DFT results

Calculations on AuSc3O6 in P-1, #2 with r²SCAN yield a me* of 1.72 m0.